hydroxylated m-HfO<sub>2</sub>(-111) with 2.3 terminal OH, 2.3 bridging OH and 2.3 H<sub>2</sub>O per nm², surface O atom (bonded to Hf, and to Si of the adsorbate; accepting 2 H bonds from O; 0.4 Å below the adsorbate-free surface's top heavy atom) beside reacted SiCl4 (split into Cl3Si (on Hf and O) and Cl (with no bond to the surface)), at a coverage of 0.76/nm² | r2SCAN+rVV10 (remark: other products may be lower) | length of the O–Hf bond 2.09 Å | O(surface)-Si(adsorbate) bond distance 1.63 Å | shortest H-bond length H···A (accepted from O) 1.91 Å